| formula | symmetry | method | computed energy gap [eV] |
|---|---|---|---|
| tetragonal ZrPtPd2 | P4/mmm | HISS | 0.00 |